Computed values

According to r²SCAN+rVV10, BaSrMgAs<sub>2</sub> in Cmc2<sub>1</sub> has an average second-order on-site IFC of Ba atoms of 78 N/m, an average second-order on-site IFC of Sr atoms of 65 N/m, an average second-order on-site IFC of Mg atoms of 75 N/m and an average second-order on-site IFC of As atoms of 85 N/m.
According to hybrid DFT (HSE06), KNaReH9 in Pnma has an ε<sub>∞</sub> of 2.86, a refr. index of 1.69, an optical birefringence of 0.009, a reflectivity below the band gap of 0.066 and an electronic dipole polarizability of 11.3 Å³ per formula unit.
At the DFT (r2SCAN) level, La<sub>3</sub>WO<sub>6</sub>Cl<sub>3</sub> in P6<sub>3</sub>/m (temp. 300 K) shows a phonon thermal conductivity of 3.2 W m-1 K-1, a k<sub>L</sub> (no isotope scattering) of 3.3 W m-1 K-1, a κ<sub>L</sub> at 100 nm grain size of 2.4 W m-1 K-1, a thermal diffusivity due to phonons of 1.5 mm²/s, an isochoric volumetric heat capacity of 2.12 MJ/(m³ K) and a heat-capacity-weighted phonon–phonon linewidth in per cent of frequency of 1.8.
According to r²SCAN+U, Co1 Mo1 O6 Sr2 in P1̄ has a nearest-neighbour bond length d(Mo–O) of 1.91 Å, a nearest-neighbour bond length d(Co–O) of 2.07 Å and a nearest-neighbour bond length d(Sr–O) of 2.53 Å.